Simulation summary

Within hybrid DFT (HSE06), wurtzite-derived BeCN2 is found to have a net moment of 0.00 μB/atom.

Within DFT (r2SCAN), UPt5Cd2 (P4/mmm, No. 123) is found to have a bulk modulus of 176 GPa.

NaBiS2 (Fdd2) was studied in DFT (r2SCAN), where its bulk modulus equals 31 GPa.

Within r2SCAN, against HSE06's band edges, H at an interstitial site (H_{i}) in Mg2Sc2O5 (Cmcm, No. 63) is found to have a defect's donor level, below the conduction-band bottom of 0.96 eV, a defect's acceptor level, above the valence-band top of 4.29 eV, a defect's deepest level, from the nearer band edge of 0.96 eV and a formation energy of interstitial H⁺ at the valence-band top, from H2 gas of -1.86 eV.